Simulation summary

## amorphous Zr0.6Ba0.4O1.6/4H-SiC
r2SCAN with hybrid band edges results
remark: a learned potential made the glass; this method failed a lab check: barrier for electrons
conduction band offset (Zr0.6Ba0.4O1.6 relative to 4H-SiC): 0.598 eV